{"formula": "4H polytype of SiC (P6₃mc) in which selenium occupies 1.56% of the silicon sites (7.6×10²⁰ dopants per cm³)", "case": "periodic array of neutral dopants, site beside 4 C (quasi-cubic), at the undoped r2SCAN lattice, a competing form, moved to the site beside 4 C (hexagonal), site symmetry 3m", "xc": "r²SCAN", "remark": "not checked against measurements", "energy relative to the preferred configuration with 3m site symmetry [eV]": 0.23, "interatomic distance from Se averaged over its first nearest neighbors (1NN) [Å]": 2.115, "shortest nearest-neighbour bond length at the selenium atom [Å]": 2.100, "longest bond distance from Se to its first coordination shell [Å]": 2.159, "Se off-centering distance [Å]": 0.02}
{"formula": "GaSb (F-43m) with Ca on 3.12% of the Ga sites (5.5×10²⁰ cm⁻³)", "case": "periodic array of neutral dopants, at the undoped r2SCAN+rVV10 lattice, second-lowest competing form, site symmetry 3m", "xc": "r²SCAN", "remark": "not checked against measurements", "energy relative to the preferred configuration with 3m site symmetry [eV]": 0.24, "interatomic distance from Ca averaged over its first nearest neighbors (1NN) [Å]": 2.983, "shortest nearest-neighbour bond length at the calcium atom [Å]": 2.968, "longest bond distance from Ca to its first coordination shell [Å]": 2.988, "Ca off-centering distance [Å]": 0.74}